InAl3Sb2P2 (space group P3m1)
functional: PBEsol
atomic volume: 25.8 Å3/atom

MoAlB4 (space group P6/mmm), ε_[1-100] = -1.6%, uniaxial
functional: PBEsol
lowest q = 0 optical phonon frequency ν_opt (minus sign if imaginary): 136.8 cm-1

TaTiMo4 (space group P-3m1)
functional: r²SCAN
ρ_0λ along c: 7.356 10⁻¹⁶ Ω m²

Sr2Hf3O8 (space group C2/m), 4.5 GPa
functional: PBEsol
total (electronic + ionic) dielectric constant: 13.8